Relaxed structures from a DFT study of the reaction O-SiH2(NHtBu)* + H2O → O-SiH2(OH)* + tBuNH2 (co-reactant's ligand exchange; following O-H* + SiH2(NHtBu)2 → O-SiH2(NHtBu)* + tBuNH2; the grafted Si is bonded to one O of the surface) on hydroxylated α-Al2O3(0001), with 15.3 bridging OH per nm²

They can include metastable forms, forms that only their symmetry keeps from distorting, and reference structures, such as a clean host or a free molecule. Many lattices were held, and may come from another functional. Learned potentials proposed many of the starting structures, and made any amorphous part.

A slab (49 Al, 4 C, 34 H, 1 N, 85 O and 1 Si atoms), relaxed in r2SCAN+rVV10 with the first 35 atoms held:
174
Lattice="12.5758 0 0 -6.2879 10.891 0 0 0 25" pbc="T T F"
Al 0.001 0 6
Al 8.085 1.556 6
Al 3.594 3.112 6
Al -0.897 4.668 6
Al 7.187 6.224 6
Al 2.696 7.78 6
Al -1.796 9.335 6
O 11.002 0.59 6.137
O 1.299 1.069 6.137
O 3.871 1.453 6.137
O 6.511 2.146 6.137
O 9.383 2.625 6.137
O -0.621 3.009 6.137
O 2.019 3.702 6.137
O 4.892 4.181 6.137
O 7.464 4.565 6.137
O -2.472 5.258 6.137
O 0.401 5.737 6.137
O 2.972 6.121 6.137
O 5.612 6.814 6.137
O -4.091 7.293 6.137
O -1.519 7.677 6.137
O 1.121 8.369 6.137
O 3.994 8.848 6.137
O 6.565 9.233 6.137
O -3.37 9.925 6.137
O -0.498 10.404 6.137
O 2.074 10.789 6.137
Al 5.391 1.038 7.002
Al 0.899 2.594 7.002
Al 8.984 4.149 7.002
Al 4.492 5.705 7.002
Al 0.001 7.261 7.002
Al -4.491 8.817 7.002
Al 3.594 10.373 7.002
Al 2.696 0.519 7.276
Al 10.781 2.075 7.279
Al 6.289 3.631 7.278
Al 1.797 5.187 7.279
Al -2.694 6.742 7.279
Al 5.39 8.298 7.28
Al 0.898 9.855 7.278
O 4.276 0.066 8.272
O 6.79 0.562 8.273
O 9.601 0.933 8.276
O -0.215 1.621 8.277
O 2.297 2.113 8.271
O 5.107 2.488 8.273
O 7.871 3.181 8.278
O 10.381 3.674 8.278
O 0.617 4.043 8.274
O 3.377 4.738 8.281
O 5.89 5.227 8.274
O 8.702 5.601 8.28
O -1.112 6.287 8.28
O 1.399 6.783 8.28
O 4.203 7.151 8.285
O 6.971 7.845 8.279
O -3.094 8.337 8.273
O -0.281 8.708 8.278
O 2.476 9.401 8.282
O 4.991 9.893 8.276
O -4.773 10.266 8.275
Al 8.088 1.559 9.148
Al 3.594 3.11 9.144
Al -0.892 4.664 9.149
Al 7.186 6.221 9.148
Al -1.797 9.334 9.146
Al -6.283 10.889 9.147
Al 2.691 7.78 9.156
Al 5.39 1.042 9.601
Al 0.901 2.592 9.605
Al 8.985 4.156 9.611
Al 4.483 5.705 9.611
Al -0.007 7.255 9.609
Al -4.489 8.817 9.607
Al 3.593 10.37 9.603
O 8.362 0.129 10.45
O -0.625 3.229 10.447
O 2.211 3.584 10.449
O -0.685 10.3 10.441
O 11.187 0.474 10.463
O 1.115 0.961 10.459
O 3.874 1.675 10.453
O 6.699 2.04 10.458
O 9.198 2.523 10.465
O 4.712 4.073 10.451
O 7.465 4.791 10.463
O -2.281 5.15 10.479
O 0.225 5.631 10.466
O 2.949 6.342 10.491
O 5.797 6.701 10.458
O 8.298 7.188 10.467
O -1.531 7.895 10.453
O 1.302 8.245 10.484
O 3.809 8.732 10.453
O 6.567 9.458 10.457
O -3.182 9.812 10.459
Al 2.706 0.512 11.382
Al 10.783 2.07 11.375
Al 6.289 3.629 11.383
Al 1.796 5.168 11.406
Al -2.701 6.743 11.4
Al 5.396 8.303 11.379
Al 0.895 9.865 11.361
Al -0.012 0.021 11.715
Al 8.062 1.578 11.719
Al 3.576 3.126 11.702
Al -0.903 4.672 11.713
Al 7.155 6.246 11.713
Al 2.686 7.773 11.734
Al -1.796 9.354 11.71
O 0.635 4.21 12.532
O 4.243 7.333 12.542
H -0.078 7.968 12.524
O 2.335 9.37 12.544
H 3.092 9.987 12.546
O 6.906 0.444 12.552
H 4.833 0.6 12.633
O 9.604 1.097 12.565
O -0.415 1.543 12.616
O 2.451 1.996 12.594
H 0.341 2.159 12.627
O 5.112 2.662 12.565
O 7.661 3.095 12.629
O -2.024 3.538 12.617
O 3.179 4.648 12.585
O 6.036 5.112 12.605
H 3.921 5.273 12.632
O 8.683 5.778 12.585
O -1.311 6.206 12.562
O 6.768 7.773 12.62
O -2.934 8.233 12.602
H 7.522 8.39 12.631
O -0.25 8.922 12.582
O 5.147 9.786 12.599
O -4.762 10.434 12.564
O -2.208 10.873 12.61
H 8.414 3.712 12.657
O 1.599 6.728 12.801
H 7.101 0.153 13.444
H 2.84 1.733 13.433
H -1.582 3.214 13.408
H 0.927 4.385 13.45
H 6.441 4.825 13.428
H 5.531 9.469 13.422
H 9.76 1.387 13.464
H 5.241 2.965 13.464
H 8.792 6.098 13.481
H -1.075 6.395 13.48
H 4.413 7.416 13.48
H -2.607 8.069 13.49
H -4.603 10.716 13.466
H 1.787 8.975 14.03
Si 1.542 6.515 14.449
H 1.541 4.978 14.629
H 0.389 8.703 14.821
N 1.386 8.5 14.868
H 3.736 9.771 15.032
O -0.068 6.533 15.073
H 2.884 6.605 15.115
H -0.296 5.63 15.318
H 7.995 0.269 15.37
H 3.935 8.231 15.896
C 3.477 9.22 15.943
C 1.958 9.125 16.095
H 0.294 10.526 16.242
C 1.388 10.54 16.216
H 3.9 9.754 16.798
H 8.031 0.134 17.13
H 1.99 7.292 17.257
C 1.576 8.302 17.321
H 0.49 8.22 17.408
H 1.964 8.774 18.227

A slab (49 Al, 4 C, 34 H, 1 N, 85 O and 1 Si atoms), relaxed in r2SCAN+rVV10 with the first 35 atoms held:
174
Lattice="12.5758 0 0 -6.2879 10.891 0 0 0 25" pbc="T T F"
Al 0.001 0 6
Al 8.085 1.556 6
Al 3.594 3.112 6
Al -0.897 4.668 6
Al 7.187 6.224 6
Al 2.696 7.78 6
Al -1.796 9.335 6
O 11.002 0.59 6.137
O 1.299 1.069 6.137
O 3.871 1.453 6.137
O 6.511 2.146 6.137
O 9.383 2.625 6.137
O -0.621 3.009 6.137
O 2.019 3.702 6.137
O 4.892 4.181 6.137
O 7.464 4.565 6.137
O -2.472 5.258 6.137
O 0.401 5.737 6.137
O 2.972 6.121 6.137
O 5.612 6.814 6.137
O -4.091 7.293 6.137
O -1.519 7.677 6.137
O 1.121 8.369 6.137
O 3.994 8.848 6.137
O 6.565 9.233 6.137
O -3.37 9.925 6.137
O -0.498 10.404 6.137
O 2.074 10.789 6.137
Al 5.391 1.038 7.002
Al 0.899 2.594 7.002
Al 8.984 4.149 7.002
Al 4.492 5.705 7.002
Al 0.001 7.261 7.002
Al -4.491 8.817 7.002
Al 3.594 10.373 7.002
Al 2.696 0.519 7.277
Al 10.78 2.075 7.279
Al 6.289 3.631 7.278
Al 1.797 5.187 7.279
Al -2.694 6.742 7.279
Al 5.39 8.298 7.28
Al 0.898 9.855 7.278
O 4.275 0.067 8.272
O 6.789 0.561 8.272
O 9.599 0.932 8.276
O -0.215 1.621 8.278
O 2.297 2.114 8.273
O 5.107 2.488 8.273
O 7.871 3.181 8.277
O 10.381 3.673 8.279
O 0.617 4.043 8.276
O 3.377 4.737 8.28
O 5.89 5.228 8.274
O 8.703 5.601 8.28
O -1.112 6.286 8.281
O 1.398 6.781 8.28
O 4.205 7.154 8.283
O 6.971 7.845 8.279
O -3.095 8.339 8.273
O -0.281 8.708 8.276
O 2.478 9.401 8.28
O 4.99 9.893 8.276
O -4.774 10.267 8.276
Al 8.087 1.558 9.146
Al 3.595 3.111 9.144
Al 7.188 6.222 9.149
Al -1.794 9.334 9.144
Al -6.286 10.889 9.146
Al -0.893 4.664 9.151
Al 2.691 7.78 9.154
Al 5.391 1.04 9.601
Al 0.899 2.592 9.605
Al 8.985 4.155 9.61
Al 4.486 5.706 9.608
Al -0.007 7.256 9.612
Al -4.491 8.816 9.606
Al 3.59 10.373 9.606
O -1.536 7.892 10.449
O -0.688 10.302 10.443
O 8.362 0.123 10.457
O 11.187 0.474 10.461
O 1.114 0.963 10.461
O 3.873 1.675 10.457
O 6.698 2.041 10.452
O 9.199 2.521 10.461
O -0.626 3.228 10.453
O 2.21 3.585 10.454
O 4.71 4.074 10.452
O 7.464 4.792 10.461
O -2.282 5.149 10.481
O 0.222 5.625 10.47
O 2.961 6.346 10.48
O 5.796 6.702 10.46
O 8.297 7.188 10.467
O 1.306 8.252 10.476
O 3.806 8.741 10.462
O 6.566 9.457 10.458
O -3.186 9.815 10.459
Al 2.7 0.513 11.381
Al 10.781 2.065 11.379
Al 6.291 3.629 11.379
Al 1.804 5.177 11.392
Al -2.702 6.742 11.403
Al 5.395 8.3 11.383
Al 0.895 9.86 11.386
Al 12.558 0.015 11.712
Al 8.064 1.578 11.711
Al 3.579 3.125 11.702
Al -0.912 4.671 11.719
Al 7.153 6.246 11.715
Al 2.69 7.797 11.725
Al -1.805 9.354 11.701
O 6.908 0.456 12.549
O 0.636 4.208 12.537
O 4.235 7.324 12.549
H -0.096 7.972 12.539
H 4.838 0.601 12.618
O 9.6 1.094 12.564
O -0.418 1.535 12.619
O 2.454 1.997 12.606
H 0.342 2.143 12.619
O 5.113 2.658 12.566
O 7.661 3.096 12.623
O -2.034 3.534 12.61
O 3.181 4.645 12.596
O 6.035 5.107 12.603
H 3.926 5.27 12.632
O 8.68 5.774 12.581
O -1.325 6.193 12.58
O 6.765 7.771 12.621
O -2.939 8.233 12.6
H 7.52 8.386 12.634
O -0.268 8.924 12.562
O 2.281 9.323 12.629
O 5.142 9.781 12.6
O -4.765 10.438 12.565
O -2.204 10.875 12.617
H 8.414 3.713 12.652
O 1.59 6.682 12.695
H 3.037 9.938 12.651
H 7.17 0.2 13.436
H 2.873 1.71 13.423
H -1.634 3.237 13.433
H 6.445 4.824 13.425
H 5.528 9.488 13.431
H 9.758 1.381 13.464
H 5.254 2.977 13.458
H 0.911 4.239 13.457
H 8.81 6.066 13.484
H -1.062 6.445 13.477
H 4.382 7.535 13.472
H -2.615 8.071 13.49
H -4.622 10.728 13.467
Si 1.509 6.541 14.319
H 1.117 9.568 14.557
H -0.438 10.038 14.646
H 1.656 5.138 14.773
O 0.045 7.005 14.899
H 2.581 7.357 14.949
H 0.022 7.995 15.121
N 0.322 9.647 15.198
H 8.343 0.878 15.348
H 6.683 1.492 15.342
C 7.431 0.97 15.949
C 0.644 10.476 16.372
H 2.628 9.624 16.546
H 4.87 0.203 16.624
H 7.664 1.596 16.816
C 1.731 9.752 17.161
C -0.628 10.604 17.203
H 1.387 8.76 17.466
H -0.986 9.617 17.504
H 5.84 0.308 18.102
H 2.008 10.319 18.053

A slab (49 Al, 4 C, 34 H, 1 N, 85 O and 1 Si atoms), relaxed in r2SCAN+rVV10 with the first 35 atoms held:
174
Lattice="12.5758 0 0 -6.2879 10.891 0 0 0 25" pbc="T T F"
Al 0.001 0 6
Al 8.085 1.556 6
Al 3.594 3.112 6
Al -0.897 4.668 6
Al 7.187 6.224 6
Al 2.696 7.78 6
Al -1.796 9.335 6
O 11.002 0.59 6.137
O 1.299 1.069 6.137
O 3.871 1.453 6.137
O 6.511 2.146 6.137
O 9.383 2.625 6.137
O -0.621 3.009 6.137
O 2.019 3.702 6.137
O 4.892 4.181 6.137
O 7.464 4.565 6.137
O -2.472 5.258 6.137
O 0.401 5.737 6.137
O 2.972 6.121 6.137
O 5.612 6.814 6.137
O -4.091 7.293 6.137
O -1.519 7.677 6.137
O 1.121 8.369 6.137
O 3.994 8.848 6.137
O 6.565 9.233 6.137
O -3.37 9.925 6.137
O -0.498 10.404 6.137
O 2.074 10.789 6.137
Al 5.391 1.038 7.002
Al 0.899 2.594 7.002
Al 8.984 4.149 7.002
Al 4.492 5.705 7.002
Al 0.001 7.261 7.002
Al -4.491 8.817 7.002
Al 3.594 10.373 7.002
Al 2.696 0.519 7.276
Al 10.78 2.075 7.279
Al 6.289 3.631 7.278
Al 1.797 5.187 7.279
Al -2.694 6.742 7.279
Al 5.39 8.298 7.28
Al 0.899 9.855 7.278
O 4.275 0.067 8.272
O 6.79 0.561 8.272
O 9.6 0.932 8.276
O -0.215 1.622 8.278
O 2.297 2.114 8.274
O 5.107 2.488 8.274
O 7.871 3.181 8.277
O 10.381 3.673 8.279
O 0.617 4.043 8.276
O 3.377 4.737 8.28
O 5.89 5.228 8.275
O 8.703 5.601 8.28
O -1.112 6.286 8.28
O 1.398 6.781 8.28
O 4.205 7.154 8.283
O 6.971 7.845 8.279
O -3.095 8.339 8.273
O -0.281 8.708 8.276
O 2.478 9.402 8.28
O 4.991 9.893 8.276
O -4.774 10.267 8.276
Al 8.087 1.557 9.147
Al 3.595 3.111 9.144
Al 7.188 6.221 9.149
Al -1.794 9.334 9.142
Al -6.285 10.889 9.147
Al -0.893 4.664 9.151
Al 2.691 7.78 9.154
Al 5.391 1.04 9.601
Al 0.9 2.593 9.605
Al 8.985 4.154 9.61
Al 4.486 5.706 9.609
Al -0.006 7.255 9.611
Al -4.491 8.816 9.606
Al 3.59 10.373 9.606
O -1.537 7.891 10.447
O -0.688 10.302 10.441
O 8.361 0.123 10.456
O 11.189 0.475 10.46
O 1.115 0.963 10.462
O 3.873 1.675 10.459
O 6.698 2.041 10.454
O 9.199 2.521 10.462
O -0.625 3.228 10.453
O 2.21 3.586 10.455
O 4.711 4.074 10.453
O 7.464 4.791 10.461
O -2.282 5.148 10.479
O 0.223 5.624 10.47
O 2.962 6.347 10.481
O 5.796 6.702 10.461
O 8.296 7.188 10.466
O 1.306 8.252 10.474
O 3.807 8.742 10.462
O 6.566 9.457 10.458
O -3.185 9.815 10.459
Al 2.701 0.513 11.381
Al 10.781 2.066 11.38
Al 6.292 3.628 11.38
Al 1.805 5.179 11.394
Al -2.702 6.741 11.401
Al 5.395 8.301 11.383
Al 0.896 9.859 11.384
Al 12.559 0.015 11.713
Al 8.064 1.577 11.713
Al 3.579 3.126 11.703
Al -0.911 4.671 11.718
Al 7.153 6.246 11.715
Al 2.69 7.8 11.726
Al -1.805 9.352 11.697
O 6.906 0.454 12.549
O 0.636 4.212 12.54
H -0.095 7.968 12.531
H 4.84 0.599 12.617
O 9.602 1.093 12.562
O -0.417 1.535 12.62
O 2.457 1.997 12.608
H 0.343 2.142 12.621
O 5.113 2.659 12.569
O 7.662 3.095 12.623
O -2.031 3.535 12.61
O 3.181 4.646 12.596
O 6.035 5.107 12.604
H 3.925 5.271 12.635
O 8.68 5.773 12.579
O -1.326 6.192 12.577
O 4.235 7.326 12.551
O 6.766 7.771 12.621
O -2.939 8.233 12.599
H 7.521 8.385 12.635
O -0.269 8.92 12.555
O 2.278 9.326 12.627
O 5.143 9.782 12.6
O -4.763 10.437 12.565
O -2.202 10.872 12.62
H 8.415 3.712 12.651
O 1.59 6.686 12.696
H 3.032 9.943 12.652
H 7.163 0.189 13.434
H 2.877 1.711 13.425
H -1.629 3.241 13.432
H 6.445 4.825 13.427
H 5.526 9.491 13.433
H 9.768 1.361 13.466
H 5.255 2.982 13.46
H 0.914 4.239 13.459
H 8.812 6.061 13.484
H -1.059 6.445 13.474
H 4.384 7.542 13.473
H -2.614 8.063 13.486
H -4.617 10.726 13.467
Si 1.502 6.558 14.32
H -0.538 9.954 14.549
H 1.047 9.616 14.664
H 1.679 5.161 14.783
O 0.024 6.991 14.889
H 2.548 7.407 14.952
H -0.031 7.979 15.118
N 0.178 9.64 15.203
H 6.021 1.434 15.295
H 7.766 1.178 15.408
C 6.821 1.083 15.954
C 0.284 10.523 16.376
H -1.866 10.757 16.509
H 2.378 10.045 16.659
H 6.87 1.749 16.822
C -1.033 10.423 17.139
C 1.442 10.014 17.227
H -1.222 9.389 17.437
H 1.266 8.979 17.531
H 5.274 0.158 18.035
H 1.567 10.628 18.123

A slab (49 Al, 4 C, 34 H, 1 N, 85 O and 1 Si atoms), relaxed in r2SCAN+rVV10 with the first 35 atoms held:
174
Lattice="12.5758 0 0 -6.2879 10.891 0 0 0 25" pbc="T T F"
Al 0.001 0 6
Al 8.085 1.556 6
Al 3.594 3.112 6
Al -0.897 4.668 6
Al 7.187 6.224 6
Al 2.696 7.78 6
Al -1.796 9.335 6
O 11.002 0.59 6.137
O 1.299 1.069 6.137
O 3.871 1.453 6.137
O 6.511 2.146 6.137
O 9.383 2.625 6.137
O -0.621 3.009 6.137
O 2.019 3.702 6.137
O 4.892 4.181 6.137
O 7.464 4.565 6.137
O -2.472 5.258 6.137
O 0.401 5.737 6.137
O 2.972 6.121 6.137
O 5.612 6.814 6.137
O -4.091 7.293 6.137
O -1.519 7.677 6.137
O 1.121 8.369 6.137
O 3.994 8.848 6.137
O 6.565 9.233 6.137
O -3.37 9.925 6.137
O -0.498 10.404 6.137
O 2.074 10.789 6.137
Al 5.391 1.038 7.002
Al 0.899 2.594 7.002
Al 8.984 4.149 7.002
Al 4.492 5.705 7.002
Al 0.001 7.261 7.002
Al -4.491 8.817 7.002
Al 3.594 10.373 7.002
Al 2.697 0.519 7.277
Al 10.78 2.074 7.278
Al 6.289 3.631 7.278
Al 1.798 5.187 7.278
Al -2.694 6.743 7.278
Al 5.391 8.299 7.278
Al 0.898 9.855 7.278
O 4.277 0.068 8.274
O 6.789 0.561 8.275
O 9.599 0.932 8.278
O -0.215 1.623 8.277
O 2.297 2.116 8.275
O 5.108 2.489 8.276
O 7.87 3.179 8.28
O 10.38 3.671 8.276
O 0.616 4.045 8.277
O 3.377 4.737 8.281
O 5.89 5.226 8.275
O 8.701 5.599 8.278
O -1.112 6.287 8.278
O 1.398 6.781 8.278
O 4.205 7.152 8.281
O 6.971 7.846 8.276
O -3.093 8.339 8.273
O -0.281 8.709 8.277
O 2.478 9.402 8.278
O 4.991 9.895 8.275
O -4.774 10.268 8.274
Al 0.003 0 9.147
Al 3.596 3.111 9.148
Al -0.897 4.665 9.145
Al 7.188 6.223 9.147
Al 2.693 7.78 9.147
Al 8.086 1.555 9.153
Al -1.794 9.336 9.15
Al 5.389 1.039 9.606
Al 0.9 2.595 9.606
Al 8.981 4.149 9.608
Al 4.488 5.706 9.609
Al -0.005 7.259 9.605
Al -4.488 8.819 9.604
Al 3.591 10.374 9.606
O -1.53 7.892 10.449
O 8.36 0.121 10.459
O 11.188 0.478 10.463
O 1.113 0.967 10.46
O 3.871 1.681 10.457
O 6.696 2.034 10.467
O 9.195 2.52 10.466
O -0.626 3.232 10.45
O 2.208 3.591 10.46
O 4.708 4.079 10.461
O 7.468 4.788 10.466
O -2.287 5.146 10.469
O 0.217 5.636 10.474
O 2.958 6.343 10.48
O 5.803 6.701 10.455
O 8.298 7.186 10.457
O 1.308 8.249 10.469
O 3.813 8.739 10.45
O 6.569 9.461 10.454
O -3.184 9.817 10.456
O -0.687 10.3 10.451
Al 2.701 0.518 11.379
Al 10.778 2.07 11.379
Al 6.292 3.628 11.386
Al 1.801 5.18 11.399
Al -2.7 6.748 11.385
Al 5.406 8.303 11.374
Al 0.895 9.848 11.384
Al 12.559 0.023 11.716
Al 8.057 1.565 11.727
Al 3.574 3.13 11.712
Al -0.91 4.677 11.703
Al 7.164 6.243 11.711
Al 2.703 7.801 11.709
Al -1.817 9.359 11.718
O 0.633 4.207 12.536
O 4.25 7.323 12.525
H -0.196 7.929 12.497
O 6.914 0.427 12.581
H 4.835 0.593 12.646
O 9.604 1.1 12.566
O -0.419 1.545 12.619
O 2.45 1.999 12.603
H 0.342 2.154 12.628
O 5.112 2.664 12.57
O 7.66 3.09 12.631
O -2.027 3.553 12.619
O 3.17 4.651 12.62
O 6.046 5.111 12.61
H 3.919 5.272 12.645
O 8.695 5.791 12.601
O -1.276 6.222 12.575
O 6.776 7.772 12.614
O -2.939 8.225 12.59
H 7.535 8.383 12.625
O -0.271 8.898 12.565
O 2.292 9.32 12.605
O 5.144 9.782 12.595
H 3.044 9.939 12.634
O -4.763 10.439 12.558
O -2.216 10.88 12.615
H 8.419 3.699 12.666
O 1.605 6.705 12.712
H 7.2 0.103 13.438
H 2.86 1.705 13.422
H -1.6 3.226 13.416
H 6.468 4.822 13.425
H 5.521 9.485 13.428
H 9.76 1.362 13.474
H 5.255 2.972 13.465
H 0.825 4.382 13.462
H -1.59 6.161 13.487
H 8.769 6.181 13.477
H 4.427 7.471 13.454
H -2.659 8.048 13.499
H -4.592 10.692 13.466
Si 1.667 6.639 14.334
H 0.457 8.578 14.257
H 1.11 5.353 14.845
H 3.05 6.71 14.88
N 0.685 7.917 15.012
O -1.931 7.073 15.085
H -0.963 7.367 15.144
H 2.207 10.178 15.194
H -0.316 10.262 15.726
H 3.183 8.841 15.795
H -2.22 6.905 15.986
C 2.331 9.484 16.031
C 1.055 8.659 16.239
C -0.097 9.607 16.576
H -1.01 9.051 16.805
H 2.573 10.059 16.93
H 2.089 6.98 17.16
C 1.257 7.659 17.375
H 0.153 10.232 17.438
H 0.355 7.058 17.524
H 1.484 8.178 18.31

A slab (49 Al, 4 C, 34 H, 1 N, 85 O and 1 Si atoms), relaxed in r2SCAN+rVV10 with the first 35 atoms held:
174
Lattice="12.5758 0 0 -6.2879 10.891 0 0 0 25" pbc="T T F"
Al 0.001 0 6
Al 8.085 1.556 6
Al 3.594 3.112 6
Al -0.897 4.668 6
Al 7.187 6.224 6
Al 2.696 7.78 6
Al -1.796 9.335 6
O 11.002 0.59 6.137
O 1.299 1.069 6.137
O 3.871 1.453 6.137
O 6.511 2.146 6.137
O 9.383 2.625 6.137
O -0.621 3.009 6.137
O 2.019 3.702 6.137
O 4.892 4.181 6.137
O 7.464 4.565 6.137
O -2.472 5.258 6.137
O 0.401 5.737 6.137
O 2.972 6.121 6.137
O 5.612 6.814 6.137
O -4.091 7.293 6.137
O -1.519 7.677 6.137
O 1.121 8.369 6.137
O 3.994 8.848 6.137
O 6.565 9.233 6.137
O -3.37 9.925 6.137
O -0.498 10.404 6.137
O 2.074 10.789 6.137
Al 5.391 1.038 7.002
Al 0.899 2.594 7.002
Al 8.984 4.149 7.002
Al 4.492 5.705 7.002
Al 0.001 7.261 7.002
Al -4.491 8.817 7.002
Al 3.594 10.373 7.002
Al 2.696 0.519 7.277
Al 10.779 2.075 7.279
Al 6.289 3.629 7.278
Al 1.797 5.187 7.279
Al -2.693 6.742 7.279
Al 5.389 8.301 7.278
Al 0.899 9.855 7.278
O 4.278 0.064 8.276
O 6.788 0.56 8.275
O 9.598 0.935 8.277
O -0.214 1.624 8.277
O 2.297 2.114 8.272
O 5.106 2.488 8.275
O 7.868 3.181 8.281
O 10.379 3.671 8.275
O 0.616 4.045 8.279
O 3.377 4.736 8.281
O 5.888 5.227 8.278
O 8.698 5.599 8.278
O -1.11 6.287 8.282
O 1.403 6.779 8.28
O 4.204 7.152 8.282
O 6.969 7.847 8.277
O -3.091 8.337 8.274
O -0.279 8.707 8.275
O 2.478 9.405 8.274
O 4.992 9.897 8.273
O -4.772 10.268 8.274
Al 0.002 0.002 9.149
Al 3.593 3.108 9.142
Al 7.185 6.226 9.143
Al 2.693 7.789 9.148
Al -1.788 9.33 9.149
Al 8.086 1.555 9.157
Al -0.898 4.663 9.152
Al 5.394 1.029 9.605
Al 0.894 2.595 9.607
Al 8.978 4.15 9.608
Al 4.486 5.706 9.606
Al 0.007 7.256 9.612
Al -4.488 8.822 9.6
Al 3.591 10.382 9.609
O 3.812 8.741 10.443
O 6.572 9.469 10.448
O 8.359 0.126 10.456
O 11.19 0.487 10.46
O 1.117 0.966 10.46
O 3.869 1.666 10.452
O 6.694 2.037 10.456
O 9.189 2.526 10.469
O -0.627 3.237 10.456
O 2.207 3.58 10.459
O 4.701 4.073 10.463
O 7.452 4.798 10.467
O -2.289 5.146 10.461
O 0.225 5.632 10.481
O 2.97 6.329 10.492
O 5.792 6.71 10.467
O 8.301 7.188 10.45
O -1.514 7.894 10.46
O 1.315 8.246 10.466
O -3.178 9.804 10.458
O -0.678 10.289 10.455
Al 2.701 0.496 11.376
Al 10.774 2.08 11.39
Al 6.282 3.628 11.365
Al 1.809 5.169 11.407
Al -2.698 6.738 11.375
Al 5.403 8.34 11.375
Al 0.912 9.85 11.396
Al -0.013 0.039 11.721
Al 8.05 1.576 11.735
Al 3.563 3.084 11.701
Al -0.915 4.692 11.72
Al 7.173 6.266 11.701
Al 2.711 7.779 11.708
Al -1.798 9.346 11.717
O 5.119 2.668 12.542
O 0.631 4.217 12.549
O 6.931 0.44 12.589
H 4.851 0.573 12.622
O 9.601 1.119 12.559
O -0.418 1.559 12.621
O 2.444 1.968 12.602
H 0.334 2.175 12.626
O 7.633 3.125 12.617
O -2.044 3.57 12.604
H 8.394 3.732 12.644
O 3.158 4.58 12.636
O 5.977 5.177 12.611
O 8.689 5.766 12.564
O -1.335 6.216 12.61
H -0.642 6.898 12.615
O 4.264 7.452 12.611
O 6.786 7.788 12.601
O -2.937 8.219 12.598
H 7.541 8.402 12.629
O -0.265 8.88 12.584
O 2.297 9.307 12.583
O 5.136 9.815 12.577
H 3.039 9.935 12.632
O -4.761 10.424 12.551
O -2.209 10.87 12.613
H 3.991 5.062 12.687
O 1.628 6.671 12.699
H 4.682 6.605 12.808
H 2.847 1.683 13.427
H -1.673 3.282 13.442
H 6.355 4.879 13.445
H -2.545 7.945 13.432
H 5.434 9.447 13.413
H 7.174 0.166 13.487
H 9.762 1.295 13.487
H 5.331 2.8 13.466
H 0.875 4.302 13.474
H 8.853 6.051 13.464
H -0.101 9.209 13.48
H -4.585 10.672 13.459
Si 1.466 6.653 14.318
H 3.332 7.968 14.353
H 0.127 7.128 14.739
H 1.571 5.259 14.85
N 2.656 7.684 15.065
H 1.639 9.245 15.087
O 0.991 10.001 15.07
H 5.114 6.53 15.288
H 3.877 5.314 15.66
H 0.58 10.014 15.939
C 4.385 6.206 16.039
H 4.821 8.914 15.994
C 3.378 7.333 16.305
C 4.128 8.58 16.772
H 4.929 5.936 16.951
H 3.43 9.396 16.978
H 1.839 6 17.079
C 2.372 6.909 17.372
H 1.635 7.701 17.54
H 4.707 8.377 17.677
H 2.88 6.706 18.318
